| Compound | Space group | System | Functional | Remark | Result |
|---|---|---|---|---|---|
| tetragonal ScYN₂ | P4/mmm | - | r2SCAN meta-GGA | - | hole eff. mass (directional harmonic avg.) 0.366 m₀ |
| Li2SeO4 | Cmcm | - | PBE+D3(BJ) | - | hole eff. mass (directional harmonic avg.) 2.356 m₀ |
| orthorhombic ordered W₀.₅Mo₀.₅Se₀.₅Te₁.₅ | Imm2 | - | rev-vdW-DF2 | doubtful | hole eff. mass (directional harmonic avg.) 0.590 m₀ |
| trigonal WSSe | P3̄m1 | 2D slab, 4 layers | PBE+D3(BJ) | - | hole eff. mass (directional harmonic avg.) 0.642 m₀ |
| tetragonal HfSiO₄ | I4₁/amd | - | GGA-PBEsol | - | hole eff. mass (directional harmonic avg.) 2.337 m₀; highest phonon frequency at q = 0 for the cell used in the calculation 1017 1/cm |
| monoclinic ordered InSe₀.₅S₀.₅ | Pm | - | r2SCAN+D3(BJ) | - | hole eff. mass (directional harmonic avg.) 0.285 m₀ |
| orthorhombic NbLa₃O₇ | Cmcm | - | GGA-PBEsol | - | hole eff. mass (directional harmonic avg.) 2.102 m₀ |
| NaAg2Al3O6 | C2/m | - | GGA-PBEsol | - | hole eff. mass (directional harmonic avg.) 1.159 m₀; highest phonon frequency at q = 0 for the cell used in the calculation 602.3 1/cm |